Computed values

Crystal; Case; Functional; Remark; Result
a-InGaZnO4 at a low density of 5.24 g/cm³; "Ga atom (bonded to 4 O; 2.79 Å from the defect) at interstitial H (charge +1; as a hydroxyl; nearest metals Ga at 2.3 Å, Zn at 2.5 Å, In at 2.6 Å, Ga at 2.8 Å and Zn at 3.4 Å)"; DFT (r2SCAN); "such values missed their lab check; a learned potential made the glass; includes a lasting rearrangement of the glass"; "⁷¹Ga quadrupole coupling constant (C_Q) -13.8 MHz; EFG asymmetry parameter η 0.73"
polar orthorhombic (Pca21) Hf0.5Zr0.5O2 with Bi on 18.8% of the cation sites and compensating vacancies on 4.69% of the O sites; stress-free, one quasi-random Hf13Zr13Bi6O61 cell, single domain, axis 1 the long one and 3 along the polarization as counted from fluorite; DFT-PBEsol; "not checked against measurements; the polar phase is strongly distorted"; "C11 308 GPa; C22 277 GPa; C33 310 GPa; C23 121 GPa; C13 103 GPa; C12 132 GPa"
amorphous In-Ga-Zn-O (In:Ga:Zn = 10:1:1); "O atom (bonded to 3 In and 1 Zn; 3.92 Å from the defect) at an O vacancy holding one H (charge +1; as H on metal; the missing O was bonded to 4 In; nearest metals In at 2.2 Å, In at 2.2 Å, In at 2.5 Å, In at 3.1 Å and Zn at 3.4 Å)"; LAK on r2SCAN geometries; "such values missed their lab check; a learned potential made the glass"; ¹⁷O QCC (C_Q) -2.38 MHz
AlCl3/a-SiO2 (dried surface, strained exposed Si, 1.4 free OH nm⁻²); coverage 0.69 per nm², reacted: split into AlCl2 (on O) and Cl (on Si), 1 Al-Cl bond opened; ωB97M-V//r2SCAN+rVV10; "the same calculation in r2SCAN+rVV10 missed its lab check; one small patch, and a learned potential made the glass; counts from the monomer, though the vapour can be largely dimers; the surface is metastable, as it has a lower form; other products may be lower"; reaction energy for chemisorption from the gas, with reaction at the surface (negative = exothermic) -2.97 eV